{"compound": "Cd4AsTe2I", "space_group": "I-42m, #121", "method": "r2SCAN+rVV10", "Pugh's ductility index (B/G)": 3.33, "longitudinal sound velocity v_L [km/s]": 3.14, "shear sound velocity [km/s]": 1.45, "average sound velocity [km/s]": 1.64, "Debye temperature [K]": 151, "minimum phonon thermal conductivity [W/(m K)]": 0.32}
{"compound": "C10H20MgO12", "space_group": "P-1", "method": "r2SCAN+rVV10", "Pugh's ductility index (B/G)": 2.21, "longitudinal sound velocity v_L [km/s]": 4.97, "shear sound velocity [km/s]": 2.64, "average sound velocity [km/s]": 2.95, "Debye temperature [K]": 434, "minimum phonon thermal conductivity [W/(m K)]": 1.4}
{"compound": "Ni3Sc2Si5", "space_group": "Ibam, #72", "method": "DFT-r2SCAN", "remark": "metallic, and in good metals electrons carry most of the heat", "Pugh's ductility index (B/G)": 2.20, "longitudinal sound velocity v_L [km/s]": 7.10, "shear sound velocity [km/s]": 3.78, "average sound velocity [km/s]": 4.22, "Debye temperature [K]": 523, "minimum phonon thermal conductivity [W/(m K)]": 1.4}
{"compound": "3R-RhCuO2", "method": "DFT-r2SCAN", "Pugh's ductility index (B/G)": 3.79, "longitudinal sound velocity v_L [km/s]": 5.95, "shear sound velocity [km/s]": 2.63, "average sound velocity [km/s]": 2.97, "Debye temperature [K]": 389, "minimum phonon thermal conductivity [W/(m K)]": 1.2}
{"compound": "Al2Zn3Ag3", "space_group": "C2/m, #12", "method": "DFT-r2SCAN", "remark": "metallic, and in good metals electrons carry most of the heat", "Pugh's ductility index (B/G)": 3.79, "longitudinal sound velocity v_L [km/s]": 4.07, "shear sound velocity [km/s]": 1.80, "average sound velocity [km/s]": 2.03, "Debye temperature [K]": 240, "minimum phonon thermal conductivity [W/(m K)]": 0.67}
{"compound": "Rh8Ti", "space_group": "I4/mmm, #139", "method": "DFT-r2SCAN", "remark": "metallic, and in good metals electrons carry most of the heat", "Pugh's ductility index (B/G)": 1.87, "longitudinal sound velocity v_L [km/s]": 6.26, "shear sound velocity [km/s]": 3.50, "average sound velocity [km/s]": 3.89, "Debye temperature [K]": 483, "minimum phonon thermal conductivity [W/(m K)]": 1.3}
{"compound": "SmB7O16H8", "space_group": "P-1, #2", "method": "r2SCAN+rVV10", "Pugh's ductility index (B/G)": 1.71, "longitudinal sound velocity v_L [km/s]": 5.07, "shear sound velocity [km/s]": 2.90, "average sound velocity [km/s]": 3.23, "Debye temperature [K]": 463, "minimum phonon thermal conductivity [W/(m K)]": 1.4}
{"compound": "Mo6Ta5Zr", "space_group": "Immm, #71", "method": "DFT-r2SCAN", "remark": "metallic, and in good metals electrons carry most of the heat", "Pugh's ductility index (B/G)": 3.55, "longitudinal sound velocity v_L [km/s]": 4.87, "shear sound velocity [km/s]": 2.20, "average sound velocity [km/s]": 2.48, "Debye temperature [K]": 288, "minimum phonon thermal conductivity [W/(m K)]": 0.78}